Simulation summary

SevenNet-l3i5+D3(BJ) (machine-learned potential) run on wurtzite beryllium sulfide in P63mc, #186, -1.5% biaxial strain in the (11-20) plane finished: volume per atom = 13.8 Å3/atom